Calculated properties

When the (0001) surface plane of Ti2Ge [P-62m] is calculated with r²SCAN, the surface formation energy is 2.04 J/m².